With r2SCAN linear response, we obtain for La2FeNi9 in Immm (transition: Curie) a mean-field TC from linear-response exchange parameters of 581 K, a Curie-Weiss temperature from linear response of 581 K and a magnon bandwidth from linear-response theory of 70 meV.

With r2SCAN linear response, we obtain for L12 MnNi3 (transition: Curie) a mean-field TC from linear-response exchange parameters of 1801 K, a Curie-Weiss temperature from linear response of 1801 K and a magnon bandwidth from linear-response theory of 242 meV.

Calculations on La4NiMn3O12 in #2 (transition: Curie) with r2SCAN+U linear response yield a mean-field TC from linear-response exchange parameters of 593 K, a Curie-Weiss temperature from linear response of 592 K, a magnon bandwidth from linear-response theory of 186 meV and a spin-wave stiffness D from linear response of 190 meV Å².

Calculations on Fe4Rh3Pd in #229 (transition: Curie) with r2SCAN linear response yield a mean-field TC from linear-response exchange parameters of 860 K and a Curie-Weiss temperature from linear response of 860 K.

Calculations on Ac4NiMn3O12 in #148 (transition: Curie) with r2SCAN+U linear response yield a mean-field TC from linear-response exchange parameters of 699 K, a Curie-Weiss temperature from linear response of 697 K, a magnon bandwidth from linear-response theory of 230 meV and a spin-wave stiffness D from linear response of 239 meV Å².

Calculations on Ni3Fe3O8 in R-3m (transition: Curie) with r2SCAN linear response yield a mean-field TC from linear-response exchange parameters of 1080 K, a Curie-Weiss temperature from linear response of -1006 K and a magnon bandwidth from linear-response theory of 202 meV.